First-principles data

Q: What does r2SCAN+rVV10 give for a C atom (in a molecule with no bond to the surface; bonded to 3 H and O) of intact adsorbed MeOH on (101) face of alpha-cristobalite SiO2 carrying 4.9 hydroxyls per square nanometre as single silanols (0.61 nm⁻² coverage)?
A: The C-H bond distance is 1.09 Å, the C-O bond distance is 1.43 Å and the vertical distance above the highest heavy atom of the adsorbate-free surface is 2.4 Å.

Task: estimate the PBE0-D3(BJ)//ωB97X-D3(BJ) result for the gas-phase dissociation RuH2Cl → RuH2 + Cl (remark: not checked against measurements; a species has a lower, rearranged form).
Answer: ΔE_diss(0 K) 3.38 eV

Q: What does r²SCAN give for interstitial N in HfZrO4 (Pc) (polar orthorhombic phase, Hf and Zr in alternate (001) planes, charge +1, C1 symmetry, atom: the defect's N, with 2 O, 1 Zr and 1 Hf as neighbours)?
A: The single-atom spring constant k_max along the stiffest direction with all other atoms clamped is 41.1 eV/Å², the on-site force constant along the intermediate principal axis (all other atoms fixed) is 19.9 eV/Å² and the minimum principal value of the onsite force-constant tensor Φ_ii (all other atoms clamped) is 13.8 eV/Å².

Task: estimate the rev-vdW-DF2 result for the reaction 3 Al(CH3CH(CH2)CH3)3(g) + Ti(N(CH3)2)4(g) → Al3Ti(s) + 9 CH3C(CH2)CH3(g) + 4 CH3NCH2(g) + 13/2 H2(g) (remark: this method missed its lab check, putting depositions too far uphill).
Answer: reaction energy from total electronic energies 11.24 eV, ΔG_rxn (200 °C, each gas at 1 bar) -1.39 eV, ΔG_rxn (300 °C, each gas at 1 bar) -3.61 eV and ΔG_rxn (400 °C, each gas at 1 bar) -5.84 eV

Q: What does transition-state theory on rev-vdW-DF2//r2SCAN+rVV10 give for (2,4-dimethylpentadienyl)(ethylcyclopentadienyl)ruthenium adsorbed on a full inhibitor layer of pyridine (bound by pyridine → pyridine*; 2.5 per nm²), less one molecule per cell, on bare Ru(0001) (1.57 nm² cell) (remark: not checked against measurements; with estimated vibrations)?
A: The Arrhenius activation energy of molecular desorption at 250 °C is 1.14 eV, the 150 °C rate constant for desorption as the intact molecule, as log10(k/s⁻¹) is 4.4, the 250 °C rate constant for desorption as the intact molecule, as log10(k/s⁻¹) is 7.0 and the 350 °C rate constant for desorption as the intact molecule, as log10(k/s⁻¹) is 8.8.

Q: What does r2SCAN+rVV10 give for an unsupported 6-cation-layer (001) slab cleaved from ferroelectric o-ZrO2 (Pca21) (c as the polar axis, 1×2 supercell of area 53 Å², positive and negative faces capped with 2 OH⁻ and 2 H⁺ respectively, 1 Zr replaced by Ge in the cation layer nearest the positive face) (remark: this method missed its lab check)?
A: The segregation energy from the film's middle (negative if favorable) is -1.170 eV per Ge.

Q: What does B2GP-PLYP-D3(BJ)//ωB97X-D3(BJ) give for the gas-phase ion-pair formation e⁻ + SiH3(OSiMe3) → SiH3⁻ + OSiMe3⁺ (rearranged) + e⁻ (remark: not checked against measurements)?
A: The thermodynamic energy threshold E_thr at 0 K is 10.20 eV.

Task: estimate the DLPNO-CCSD(T)/CBS//B3LYP-D4 plus ωB97M-V/SMD solvation with no outer waters result for the reaction of [SnF3(OH)3]²⁻ with HF in water to give [SnF4(OH)2]²⁻ and H2O (remark: not checked against measurements, and ωB97M-V/SMD's mean absolute error on binding constants is 8.1 log units).
Answer: log K at 25 °C 9.1